formula & system & theory & remark & nuclear quadrupole coupling constant C_Q of ¹⁷O [MHz] & EFG asymmetry parameter η \\
\hline
InGaZnO$_{4}$ (amorphous) & O atom (bonded to 3 In and 1 Zn; 3.75 Å from the defect) at interstitial H (charge +1; as a hydroxyl; nearest metals In at 2.5 Å, Ga at 2.6 Å, Ga at 2.7 Å, Zn at 2.7 Å and In at 3.0 Å) & r2SCAN meta-GGA & such values missed their lab check; a learned potential made the glass & 2.11 & 0.32 \\